Calculated properties

- STe3W2, two-dimensional (2D) nanosheet, strained +3% along both in-plane axes: hybrid DFT (HSE06) (remark: doubtful) electron affinity 4.04 eV
- Sb2Te3, two-dimensional (2D) nanosheet, strained -3% along both in-plane axes: HSEsol electron affinity 3.88 eV
- MoSe2, sheet, on the lattice of MoS2: hybrid DFT (HSE06) electron affinity 3.64 eV
- WMoTe4, sheet, +0.5% biaxial strain in its plane: DFT (r2SCAN) electron affinity 3.72 eV
- GeI2LaLu, two-dimensional (2D) nanosheet, strained -1.2% along both in-plane axes: HSE06@PBE (remark: doubtful) electron affinity 4.04 eV
- platinum telluride (PtTe2), two-dimensional (2D) nanosheet: HSE06@PBE electron affinity 3.88 eV
- CPH6F, two-dimensional (2D) nanosheet: PBE+D2 (remark: doubtful) electron affinity 2.68 eV
- InNb2S4ScSe4, two-dimensional (2D) nanosheet, strained +4% along both in-plane axes: rVV10 (remark: doubtful) electron affinity 5.55 eV